Calculated properties

- ZrO₂ in P2₁/c, No. 14, baddeleyite structure, a < b < c, β = 99°, (011)[100] shear, all other stress components relaxed: r2SCAN shear modulus G at small strain 97 GPa
- hafnium on the silicon site near the interface of o-Hf₀.₅Zr₀.₅O₂(100) on a-SiO₂, distance to interface 2 = 1.0 Å, in a-SiO₂, O coordination number 5: HISS (remark: one site in one model; a metastable level in HSE06; involves a charge at which the stack's own anions bond to each other; the same calculation in HSE06 missed its lab check) position of the +2/+1 level above the valence-band top of orthorhombic Hf₀.₅Zr₀.₅O₂ 2.60 eV
- sapphire (Al₂O₃), Cl–F defect pair (Cl_O–F_O), q = -2: r2SCAN (remark: leaves out electrons in basins with no nucleus) QTAIM charge of a single Al atom 1.1 Å away from the defect centre 2.11 e, QTAIM charge of a single O atom 2.1 Å away from the defect centre -1.67 e, average Bader charge of 2 O atoms 2.7 Å from the defect center -1.67 e, QTAIM charge of a single Al atom 2.7 Å away from the defect centre 2.27 e, QTAIM charge of a single Al atom 2.8 Å away from the defect centre 2.46 e, average Bader charge of 3 O atoms 2.9 Å from the defect center -1.65 e
- single Al adatom at an A-type step on Al(111) with 50% Ag in the edge row, at every other site: transition-state theory on PBEsol with r2SCAN+rVV10's prefactor (remark: the same calculation in r2SCAN+rVV10 missed its lab check on barriers; the adatom is metastable, as it's lower once it enters or rearranges the surface; the added element's arrangement is assumed; only a scale, as the barrier is under 3 kT) per-path rate constant for adatom hopping on the terrace at 25 °C 6.8e+11 s⁻¹, per-path rate constant for adatom hopping on the terrace at 100 °C 9e+11 s⁻¹, per-path rate constant for adatom hopping on the terrace at 250 °C 1.3e+12 s⁻¹, per-path rate constant for adatom hopping on the terrace at 400 °C 1.5e+12 s⁻¹
- amorphous mixed oxide of indium, gallium and zinc in the atomic proportions 2:1:3, O atom (bonded to 1 In, 2 Ga and 1 Zn; 3.56 Å from the defect) at an O vacancy (charge +2; the missing O was bonded to 1 In, 1 Ga and 2 Zn; nearest metals Zn at 2.1 Å, Zn at 2.3 Å, In at 2.4 Å, Ga at 2.4 Å and Zn at 3.3 Å): HSE06 on r2SCAN geometries (remark: such values missed their lab check; a learned potential made the glass) ¹⁷O quadrupole coupling constant (C_Q) 2.35 MHz
- non-crystalline In-Zn oxide of metal composition In:Zn = 1:2, O atom (bonded to 2 In and 2 Zn; to 2 In and 1 Zn without the defect; 3.90 Å from the defect) at interstitial H (charge -1; as H on metal; nearest metals Zn at 1.6 Å, In at 1.8 Å, Zn at 2.3 Å, Zn at 3.3 Å and In at 3.4 Å): HSE06 on r2SCAN geometries (remark: such values missed their lab check; a learned potential made the glass; usually not the lowest form at this charge) ¹⁷O quadrupole coupling constant (C_Q) 3.24 MHz
- alpha-quartz GeO₂ in P3₁21, No. 152, N–N defect pair (N_O–N_O), charge -1, spin 1/2, about C1 symmetry, nucleus: O with 2 Ge at 1.72 to 1.79 Å, 5.78 Å from the atom with the most spin: r2SCAN on HSE06 geometries (remark: this charge is never the stable one) quadrupolar coupling constant χ of oxygen-17 -7.79 MHz, net spin within the atom's Voronoi cell 0.007 electrons
- rutile MgF₂ in P4₂/mnm, No. 136, Pt interstitial (Ptᵢ), Δμi = 0 for all elements, relative to the elemental phases: r2SCAN with HSE06 band edges (remark: a lower state may be missing; not checked against measurements) midgap formation energy 6.86 eV, equilibrium charge state for a mid-gap Fermi level 1 e
- zincite (ZnO), N–Si defect pair (N_O–Si_Zn), charge +1, Cs symmetry, local vibrational mode: the highest of 10, shared by the defect's N and Si: r2SCAN fractional contribution of the defect's nitrogen atom to the kinetic energy of the mode 0.68, fractional contribution of the defect's silicon atom to the kinetic energy of the mode 0.31, polar angle θ of the displacement relative to c (defect N) 71 degrees
- H atom transfer from adsorbed AlHCl to the Al-terminated Ni₂Al₃(101̄1) surface, leaving AlCl*: harmonic transition-state theory on optB88-vdW//rev-vdW-DF2 (remark: the same calculation in rev-vdW-DF2 missed its lab check on barriers) log10 of the forward rate constant in s⁻¹ at 200 °C 9.7, log10 of the forward rate constant in s⁻¹ at 300 °C 10.3, log10 of the forward rate constant in s⁻¹ at 400 °C 10.7, lg(k_rev/s⁻¹) at 300 °C, site-normalised, unit coverages 8.1
- reaction Ru(Me-amd)2(CO)2* → Ru(Me-amd)(CO)2* + Me-amd* on Al-terminated RuAl(100) precovered with 2.5 CH3 per nm², 1.61 nm² cell, Me-amd: N,N'-dimethylacetamidinate: harmonic transition-state theory on rev-vdW-DF2 (remark: this method missed its lab check on clean surfaces' barriers; the barrier may be far too high, as the path may not begin at the reactant's lowest pose; any barrier to entering the layer is left out; DFT didn't follow the whole path; may be too fast, as any rise to the separated fragments isn't counted) common logarithm of the reaction probability per surface collision from the gas phase at 300 °C, layer blocking not included 0.0
- single Nb atom on free-standing ML 1H-MoTe₂ with one empty Te column: r2SCAN+rVV10 (remark: this method missed its lab check) E_ads at the most favorable site, referenced to the isolated atom, positive for binding 5.81 eV, saddle-point energy for permeation relative to the free atom -4.91 eV, E_f at the lowest-energy site (μ_Nb = bulk Nb) 0.95 eV, energy at the through-sheet saddle point with respect to bulk niobium 1.85 eV, ΔE_min (ref. adatom on pristine sheet) -3.65 eV, energy relative to an adatom on the pristine sheet at the transition state for passing through -2.75 eV